First-principles data

Compound & Space group & System & Theory & Remark & Result \\
\hline
Bi4NI & P3m1 & - & rev-vdW-DF2 & - & volume 29 A^3/atom \\
CuPt-ordered GaAlAs2 & No. 160 & +1.5% uniaxial strain along [0001] & GFN1-xTB (tight binding) & - & frequency of the lowest Γ-point optical mode (negative values denote imaginary frequencies) 45.89 cm-1 \\
orthorhombic HfTiSi2 & No. 26 & -1.2% uniaxial strain along [100] & DFT-r2SCAN & - & DOS near E_F (about ±0.2 eV) 0.255 states/eV per atom \\
RbPbI2Br & P4/mmm & - & DFT-PBEsol & doubtful & relative energy E_rel (reference: Pmmm structure) -4.95 meV per atom \\